* ordered CsFeCl1.5I1.5 (space group Cm, No. 8): PBE mean distance from the Fe site to its first shell of neighbours 2.512 Å
* Na2Fe3P2Cl2 (space group C2/c, No. 15): PBEsol mean distance from the Fe site to its first shell of neighbours 2.387 Å